DFT results

Q: What does rev-vdW-DF2 give for the band of the O-H stretch of hydrogen-bonded OH bonded to two Al (one mode per cell) at the reacting site after the step O-H* + SiH3(NSi2H6) → O-SiH3* + disilazane on hydroxyl-terminated α-Al₂O₃(0001) (15.3 μ-OH/nm²) (1.4 nm² per periodic cell) (remark: not checked against measurements; the product may have lower forms)?
A: The infrared intensity (per cell, field normal to the surface) is 50 km/mol.

Q: What does DFT-PBEsol give for the band of the skeletal bend at SiH2 bonded to N and O (mixed with the skeletal bend at C bonded to three C and N; rock of CH3 bonded to C; one mode per cell) at the reacting site before the step O-SiH2(NHtBu)* + H2O → O-SiH2(OH)* + tBuNH2 (earlier: SiH2(NHtBu)2 binds at O-H and loses NHtBu as tBuNH2) on amorphous InGaZnO₄ with 6.9 OH/nm² (1.2 nm² per periodic cell) (remark: not checked against measurements; one small patch, and a learned potential made the glass)?
A: The infrared intensity (per cell, field normal to the surface) is 0.8 km/mol.

Task: estimate the r2SCAN+rVV10 result for the band of the bend of SiH bonded to Si (mixed with the bend of SiH bonded to three Si; one mode per cell) at the reacting site after the step SiH2CH3* → SiH* + CH4(g) (at two bonded surface atoms (Si-SiH2CH3 and Si-H)) on Si(110) covered with hydrogen except at the reacting site (1.3 nm² per periodic cell) (remark: not checked against measurements; the product may have lower forms).
Answer: infrared intensity (per cell, field normal to the surface) 0.5 km/mol

Task: estimate the r2SCAN+rVV10 result for the band of the rock of CH3 bonded to Si (mixed with the antisymmetric Si-C stretch of CH3 bonded to Si; the 2nd highest in wavenumber of 3 such; 2 modes per cell) at the reacting site after the step SiMe3* → SiMe2* + Me* (earlier: SiMe3(NMe2) dissociates at its bond to NMe2) on clean Ir(111) (1.0 nm² per periodic cell) (remark: not checked against measurements; the product may have lower forms).
Answer: infrared intensity (per cell, field normal to the surface) 0.1 km/mol

Q: What does r2SCAN+rVV10 give for the band of the in-plane vibration of H bonded to three Ru (2 modes per cell) at the reacting site after the step Me* → CH2* + H* (earlier: Me is adsorbed alone) on clean Ru(0001) (1.0 nm² per periodic cell) (remark: not checked against measurements; the product may have lower forms)?
A: The infrared intensity (per cell, field normal to the surface) is 0.1 km/mol.

Q: What does r2SCAN+rVV10 give for the band of the rock of CH3 bonded to N (mixed with the rock of CH3 bonded to C; the lower in wavenumber of 2 such; 2 modes per cell) at the reacting site after the step Ge-H* + Hf(NEtMe)4 → Ge-NEtMe* + HfH(NEtMe)3 on H/Ge(100)-(2×1) at 1 ML coverage (one H on each dimerized Ge) (1.3 nm² per periodic cell) (remark: not checked against measurements; the product may have lower forms)?
A: The infrared intensity (per cell, field normal to the surface) is 0.7 km/mol.

Q: What does rev-vdW-DF2 give for the band of the antisymmetric N-C stretch of CH3 bonded to N (2 modes per cell) at the reacting site before the step N-Hf(NH2)(NMe2)2* + NH3 → N-Hf(NH2)2(NMe2)* + HNMe2 (earlier: Hf(NMe2)4 binds at N-H and loses NMe2 as HNMe2, then NH3 replaces the grafted group's NMe2 with NH2, releasing HNMe2) on (0001) surface of β-Si₃N₄ bearing 6.0 NH₂ and 6.0 NH per square nanometer (1.5 nm² per periodic cell) (remark: not checked against measurements)?
A: The infrared intensity (per cell, field normal to the surface) is 10 km/mol.

Task: estimate the DFT-PBEsol result for the band of the bend of OH bonded to Sn (mixed with the Si-O stretch of OH bonded to Si; motion of the slab's own bonds; the higher in wavenumber of 2 such; one mode per cell) at the reacting site before the step Sn-O-H* + HfCl4 → Sn-O-HfCl3* + HCl (earlier: SnCl4 binds at O-H and loses Cl as HCl, then H2O replaces the grafted group's Cl with OH, releasing HCl (three times)) on low-cristobalite SiO₂(101) (single-silanol coverage: 4.9 nm⁻²) (1.6 nm² per periodic cell) (remark: not checked against measurements; rough, from few k-points).
Answer: infrared intensity (per cell, summed over both in-plane directions) 66 km/mol

Q: What does rev-vdW-DF2 give for the band of the antisymmetric C-H stretch of CH3 bonded to Al (2 modes per cell) at the reacting site after the step AlMe3 → AlMe2* + Me* on clean Mo(110) (1.1 nm² per periodic cell) (remark: not checked against measurements; the product may have lower forms)?
A: The infrared intensity (per cell, field normal to the surface) is 0.7 km/mol.

Task: estimate the rev-vdW-DF2 result for the band of the umbrella of CH3 bonded to Si (2 modes per cell) at the reacting site after the step SiMe3(NMe2) → SiMe3* + NMe2* on MgO(100), clean surface (1.4 nm² per periodic cell) (remark: not checked against measurements; the product may have lower forms).
Answer: infrared intensity (per cell, field normal to the surface) 12 km/mol

Task: estimate the DFT-PBEsol result for the band of the antisymmetric deformation of CH3 bonded to Si (2 modes per cell) at the reacting site after the step SiH3CH3(g) → SiH2CH3* + H* (at the two atoms of one dimer (bare Si and bare Si)) on clean Si₀.₅Ge₀.₅(001)-2×1 (2.5 nm² per periodic cell) (remark: not checked against measurements; the product may have lower forms; rough, from few k-points).
Answer: infrared intensity (per cell, summed over both in-plane directions) 26 km/mol

Q: What does rev-vdW-DF2 give for the band of the bend of SiH bonded to Hf and two O (mixed with the antisymmetric Hf-O stretch of O bonded to three Hf and Si; wag of H bonded to Hf and Si; one mode per cell) at the reacting site after the step O-H* + SiH3(NSi2H6) → O-SiH3* + disilazane on HfO₂(1̄11) (monoclinic, hydroxylated, terminal OH 2.3/nm², bridging OH 2.3/nm²) (1.3 nm² per periodic cell) (remark: not checked against measurements; the product may have lower forms; less sure, as it couples to atoms that were held)?
A: The infrared intensity (per cell, field normal to the surface) is 5.5 km/mol.

Task: estimate the DFT-PBEsol result for the band of the scissor of AsH2 bonded to Si (one mode per cell) at the reacting site after the step AsH3(g) → AsH2* + H* (at the two atoms of one dimer (bare Si and bare Si)) on clean Si₀.₂₅Ge₀.₇₅(001)-2×1 (2.5 nm² per periodic cell) (remark: not checked against measurements; the product may have lower forms).
Answer: infrared intensity (per cell, field normal to the surface) 0.5 km/mol

Task: estimate the r2SCAN+rVV10 result for the band of the bend of NH bonded to three Ga (the higher in wavenumber of 2 such; one mode per cell) at the reacting site before the step N-H* + HfCl4 → N-HfCl3* + HCl on GaN(101̄0) surface with each top-layer Ga capped by one NH₂ and each top-layer N by one H (1.0 nm² per periodic cell) (remark: not checked against measurements).
Answer: infrared intensity (per cell, field normal to the surface) 0.0 km/mol

Q: What does r2SCAN+rVV10 give for the band of the Ni-O stretch of O bonded to Mo and Ni (2 modes per cell) at the reacting site after the step MoO2Cl2 → MoO2Cl* + Cl* on clean Ni(111) (0.8 nm² per periodic cell) (remark: not checked against measurements; the product may have lower forms)?
A: The infrared intensity (per cell, field normal to the surface) is 0.9 km/mol.